{"compound": "wurtzite GaN with Be on 25% of the cation sites and Si on 25% of the cation sites", "system": "stress-free, one quasi-random Ga24Be12Si12N48 cell", "method": "r2SCAN+rVV10", "mean net Bader charge of Ga [e]": 1.67, "mean net Bader charge of Be [e]": 1.73, "mean net Bader charge of Si [e]": 3.15, "mean net Bader charge of N [e]": -2.06}